Relaxed structures from a DFT study of Al(CH3)2Cl adsorbed on Al/Ni-terminated NiAl(110) precovered with 7.5 CH3 per nm²

They can include metastable forms and reference structures, such as a clean host or a free molecule. Learned potentials proposed many of the starting structures, and made any amorphous part.

A slab (Al33C9ClH27Ni32), relaxed in rev-vdW-DF2 with the first 32 atoms held:
102
Lattice="9.9787 0 0 -3.3262 9.408 0 0 0 27.5" pbc="T T F"
Ni 0 0 6
Al 2.495 0 6
Ni 4.989 0 6
Al 7.484 0 6
Al -0.832 2.352 6
Ni 1.663 2.352 6
Al 4.158 2.352 6
Ni 6.652 2.352 6
Ni -1.663 4.704 6
Al 0.832 4.704 6
Ni 3.326 4.704 6
Al 5.821 4.704 6
Al -2.495 7.056 6
Ni 0 7.056 6
Al 2.495 7.056 6
Ni 4.989 7.056 6
Al 0.832 1.176 8.037
Ni 3.326 1.176 8.037
Al 5.821 1.176 8.037
Ni 8.316 1.176 8.037
Ni 0 3.528 8.037
Al 2.495 3.528 8.037
Ni 4.989 3.528 8.037
Al 7.484 3.528 8.037
Al -0.832 5.88 8.037
Ni 1.663 5.88 8.037
Al 4.158 5.88 8.037
Ni 6.653 5.88 8.037
Ni -1.663 8.232 8.037
Al 0.832 8.232 8.037
Ni 3.326 8.232 8.037
Al 5.821 8.232 8.037
Al 4.169 2.336 9.992
Al -0.798 2.351 9.991
Ni 6.664 2.35 10.002
Al 0.828 4.67 10.05
Al 5.794 4.708 10.021
Ni 8.306 4.709 10.006
Al -2.493 7.055 9.986
Al 2.521 7.058 10.027
Al 7.52 0.003 10.06
Ni 3.284 4.616 10.073
Ni 0.011 7.089 10.07
Ni 5.031 7.084 10.056
Ni 1.661 9.358 10.118
Ni 0.036 0.032 10.232
Al 2.505 0.003 10.193
Ni 1.681 2.346 10.286
Ni 1.654 5.916 11.878
Al 5.895 1.162 12.003
Ni 8.361 1.341 11.955
Ni 3.482 1.373 12.001
Ni -0.086 3.496 11.975
Ni 4.994 3.518 11.964
Al 7.424 3.578 11.995
Al -0.797 5.836 12.024
Al 4.162 5.828 11.987
Ni 6.636 5.869 11.95
Ni -1.825 8.016 11.997
Ni 3.321 8.207 11.993
Al 5.717 8.265 12.18
Al 0.786 8.248 12.325
Al 0.959 1.084 12.384
Al 2.407 3.64 12.44
C 4.819 2.005 13.668
C 8.524 2.777 13.668
C -2.038 6.606 13.669
H 4.878 3.058 14.018
H -0.493 3.207 14.022
H 6.98 6.136 13.982
H 3.494 8.158 13.977
C 4.614 8.204 13.951
H 3.873 1.587 14.071
H 8.491 1.738 14.057
H -2.031 7.626 14.103
H 5.624 1.469 14.217
H 7.735 3.326 14.224
H -1.253 6.051 14.226
C 1.059 0.867 14.412
C 2.394 4.055 14.447
C 0.901 8.072 14.361
H 4.941 7.304 14.499
H 4.871 9.094 14.545
H 1.28 7.073 14.634
H 2.063 0.535 14.714
H 3.158 4.811 14.696
H 0.343 0.114 14.778
H 1.421 4.47 14.754
H 1.593 8.812 14.791
H 0.851 1.808 14.941
H -0.073 8.209 14.854
H 2.591 3.165 15.065
H 5.466 4.155 16.452
H 5.438 5.921 16.469
H 6.954 5.059 16.854
C 5.861 5.04 16.98
Al 5.307 5.01 18.856
Cl 3.21 5.127 19.189
H 7.476 4.567 20.168
C 6.464 4.915 20.419
H 6.564 5.911 20.88
H 6.048 4.251 21.191

A slab (Al32C7H21Ni32), relaxed in rev-vdW-DF2 with the first 32 atoms held:
92
Lattice="9.9787 0 0 -3.3262 9.408 0 0 0 25" pbc="T T F"
Ni 0 0 6
Al 2.495 0 6
Ni 4.989 0 6
Al 7.484 0 6
Al -0.832 2.352 6
Ni 1.663 2.352 6
Al 4.158 2.352 6
Ni 6.652 2.352 6
Ni -1.663 4.704 6
Al 0.832 4.704 6
Ni 3.326 4.704 6
Al 5.821 4.704 6
Al -2.495 7.056 6
Ni 0 7.056 6
Al 2.495 7.056 6
Ni 4.989 7.056 6
Al 0.832 1.176 8.037
Ni 3.326 1.176 8.037
Al 5.821 1.176 8.037
Ni 8.316 1.176 8.037
Ni 0 3.528 8.037
Al 2.495 3.528 8.037
Ni 4.989 3.528 8.037
Al 7.484 3.528 8.037
Al -0.832 5.88 8.037
Ni 1.663 5.88 8.037
Al 4.158 5.88 8.037
Ni 6.653 5.88 8.037
Ni -1.663 8.232 8.037
Al 0.832 8.232 8.037
Ni 3.326 8.232 8.037
Al 5.821 8.232 8.037
Al -0.798 2.345 9.98
Ni -1.644 4.686 10.01
Al 5.839 4.707 9.98
Ni 0.023 7.045 10.01
Al 2.513 7.026 9.98
Al -0.828 9.39 9.979
Ni 6.666 2.322 10.117
Ni 1.713 2.362 10.12
Al 0.858 4.686 10.074
Ni 3.333 4.654 10.12
Al -2.484 7.048 10.072
Ni 5.022 7.074 10.109
Ni 1.696 9.406 10.117
Al 4.17 9.4 10.137
Ni 6.648 9.371 10.109
Al 4.187 2.332 10.15
Ni 3.214 1.038 11.966
Al 0.805 1.193 12.025
Ni 8.38 1.327 11.958
Ni -0.045 3.528 11.977
Al 7.497 3.585 12.019
Ni 5.081 3.679 11.966
Ni 1.648 5.923 11.978
Al 4.133 5.899 12.024
Ni 6.632 5.861 11.974
Ni 3.206 8.122 11.958
Al 0.783 8.202 12.019
Ni -1.652 8.258 11.972
Al -0.82 5.872 12.053
Al 5.835 1.166 12.298
Al 2.543 3.494 12.337
Al 5.812 8.238 12.336
C -0.334 2.014 13.67
C 6.38 4.382 13.69
C 2.978 6.698 13.669
C -0.34 8.99 13.69
H 8.675 1.615 14.031
H -0.268 3.069 14.018
H 6.45 5.434 14.039
H 2.006 6.284 14.018
H 3.032 7.745 14.031
H -1.308 8.57 14.038
H 3.046 0.625 14.061
H 5.416 3.977 14.058
C 5.807 1.187 14.345
H 0.435 1.473 14.258
H 7.16 3.839 14.263
H 3.745 6.153 14.257
H 0.433 8.435 14.261
C 2.554 3.486 14.388
C 5.765 8.271 14.384
H 4.964 1.784 14.727
H 5.711 0.173 14.764
H 6.73 1.616 14.764
H 2.461 2.47 14.802
H 3.479 3.914 14.803
H 1.711 4.08 14.776
H 5.672 7.254 14.797
H 6.695 8.694 14.797
H 4.926 8.867 14.776
